DFT results

* a-HfO<sub>2</sub> with 6.7 F/nm², reaction F* + HfCp(NMe2)3 → NMe2* + Hf(C5H5)F(NMe2)2 (HfCp(NMe2)3 = (cyclopentadienyl)tris(dimethylamido)hafnium), surface cell area 1.19 nm², p = 10 Pa: transition-state theory on HSE06-D3(BJ)//r²SCAN+rVV10 (remark: r2SCAN+rVV10 missed its lab check on sticking probabilities; one patch of a glass that a learned potential made; the saddle may be that of another motion; the slab has a lower form) log10 of the net rate per site in s⁻¹ at 150 °C, ignoring competing reactions -1.3, log10 of the net rate per site in s⁻¹ at 250 °C, ignoring competing reactions 3.2, log10 of the net rate per site in s⁻¹ at 350 °C, ignoring competing reactions 4.0, log10 of the net rate per site in s⁻¹ at 450 °C, ignoring competing reactions 3.8